Simulation summary

We ran r2SCAN+rVV10 on the initially bare amorphous InGaZnO4 surface at an adsorbed HF coverage of 0.9 nm⁻² (1.16 nm² cell) (remark: from a provisional projection; one patch of a glass that a learned potential made) and found that its mean F-In ICOHP (added F bonded to 1 In and 1 Zn, with at least one of those over 0.6 Å above it) is -3.33 eV, its mean F-In bond order ICOBI (added F bonded to 1 In and 1 Zn, with at least one of those over 0.6 Å above it) is 0.31, its mean F-Zn ICOHP (added F bonded to 1 In and 1 Zn, with at least one of those over 0.6 Å above it) is -1.10 eV and its mean F-Zn bond order ICOBI (added F bonded to 1 In and 1 Zn, with at least one of those over 0.6 Å above it) is 0.12.